Calculated properties

At the HSE level, Cu substituting for Al (site 2 of 2) in rhombohedral Al4C3 in R-3m (1 in 16) (remark: doubtful) shows a total magnetization of the cell of 2 μ_B. According to r²SCAN, the (100) FePt₃ surface in I4/mmm, no. 139 (t_film = 7.7 Å) has a work function φ of 5.1 eV. According to HSE, neutral Ni on the Cu site (Ni_Cu) (next to 8 Cu and 2 Ni) in LaNiCu₁₁ in P1̄, no. 2 (26-atom supercell, elemental reference states) (remark: doubtful: it includes the strain energy of another functional's geometry) has an E_f of 0.0 eV. According to r²SCAN, the (111) Cs₂BiF₆ surface in Fm3̄m, no. 225 (t_film = 21.5 Å) (remark: doubtful: the average over energy may be far from the value at the Fermi level itself, and can even change the other way) has a N(E) within ~0.2 eV of EF of 0.548 states/eV per atom. According to r²SCAN, LaCr₂P₂ in I4/mmm, no. 139 has a N(E) within ~0.4 eV of EF of 0.818 states/eV per atom, a DOS spin polarization near EF of 16.87 % and a largest local spin magnetic moment μ_spin of 1.873 μ_B. At the r²SCAN level, a two-dimensional crystal of lithium hexachloroiridate(IV) in R3̄, no. 148 (2-layer-thick film) shows a calculated band gap of 0.0 eV. At the DFT-LDA level, a neutral S vacancy (V_S) (site 1 of 2) in Zn₆S₃Se₂Te in C222, no. 21 (24-atom supercell, elemental reference states) (remark: doubtful: it includes the strain energy of another functional's geometry) shows an E_f of 4.2 eV. According to GGA-PBEsol, Sr-site La (La_Sr) in Sr₂Cu₃InSn₄ in C222, no. 21 (1 in every 6 substituted) has a N(E) within ~0.4 eV of EF of 0.311 states/eV per atom. At the r²SCAN level, the (110) Ca₃AgIn₂ surface in P4/mmm, no. 123 (t_film = 10.5 Å) shows a calculated band gap of 0.0 eV. According to r²SCAN, a (010) surface slab of Sc₆Zn₅Sn (thickness ≈ 7 Å, indexed as {110} in the underlying cubic cell, Mg substituted for the outermost Sc) has a N(E) within ~0.2 eV of EF of 0.497 states/eV per atom. According to GGA-PBEsol, a (100) surface slab of CaMgPt₂Al (film thickness ~10 Å) has a calculated band gap of 0.0 eV. According to GGA-PBEsol, Pt₂NiCu₃ in I4₁/amd, no. 141 has a K0 of 218 GPa. According to TM, the (001) Cd₂CuP₂O₈ surface in P1̄, no. 2 (t_film = 6.5 Å) (remark: doubtful: it includes the strain energy of another functional's geometry) has a surface energy σ of 0.5 J m-2. At the GGA-PBEsol level, Ni-site Pt (Pt_Ni) (next to 4 Cu and 8 Ni) in Co₃Ni₄Cu in P4mm, no. 99 (doped with 12.5% platinum) shows a N(E) within ~0.4 eV of EF of 1.197 states/eV per atom, a DOS spin polarization near EF of -56.71 %, a total magnetization of the cell of 13.95 μ_B and a largest local spin magnetic moment μ_spin of 1.714 μ_B. At the r²SCAN level, a neutral O interstitial in In4GaAlN6 in P3 (36-atom cell) shows a maximum host-atom displacement of 0.612 Å. At the r²SCAN level, a neutral In-on-Ga antisite (site 1 of 6) in InGa6As6Sb in Cm (42-atom cell) shows a mean radial shift ⟨Δr⟩ of the defect's first neighbours (negative if inward) of 0.136 Å and a maximum host-atom displacement of 0.155 Å. According to HSEsol, NaAcTe2 in R-3m has a calculated largest spacing between adjacent energy levels near the Fermi level of 2.331 eV and a calculated gap between the highest occupied and lowest unoccupied levels of 2.331 eV. At the GGA-PBEsol level, Ag₂CrGaO₄ in C2/m, no. 12 shows a largest local spin magnetic moment μ_spin of 2.427 μ_B. According to GGA-PBEsol, Sc-site Zr (Zr_Sc) (11-fold site) in Sc₆RuP₂ in P31m, no. 157 (1 in every 18 substituted) has a ΔE_sub of 0.0 eV. According to MACE-MPA-0 (machine-learned potential), Fe₂Co₂Ge in R3̄m, no. 166 has a K0 of 207 GPa. At the r²SCAN level, the (001) surface of Ti2NbCo3 in Imma (5.9 Å film) shows a N(E) within ~0.2 eV of EF of 0.946 states/eV per atom. According to SevenNet-0 (machine-learned potential), the (110) surface of ScTaCo2Bi2 in Pmn21 (7.7 Å film) has a surface energy σ of 1.3 J m-2. At the r²SCAN level, Sc8P4SeS3 in Fmm2 shows a mean atomic volume of 19 A^3/atom. At the GGA-PBEsol level, O-site Cl (Cl_O) (site 2 of 6) in Ca₄LaB₃O₁₀ in Cm, no. 8 (1 in every 20 substituted) shows a ΔE_sub of 5.0 eV.